the gas-phase reaction AlCl2(O2CH) → AlHCl2 + CO2 was studied in transition-state theory on ωB97M-V//PBE0-D3(BJ) (remark: not checked against measurements), where its log10 of the high-pressure-limit rate constant in s⁻¹ at 200 °C equals -7.5, its log10 of the high-pressure-limit rate constant in s⁻¹ at 300 °C equals -3.8 and its log10 of the high-pressure-limit rate constant in s⁻¹ at 400 °C equals -1.2.